Computed values

r2SCAN meta-GGA predicts that Nb4B2SnTe (P-6m2) (+2.4% uniaxial strain along [11-20]) (remark: without LO-TO splitting) has a top zone-centre optical mode of 619 cm^-1.

DFT-LDA gives Co2Si (Fm-3m) (remark: without LO-TO splitting) a top zone-centre optical mode of 450 cm^-1.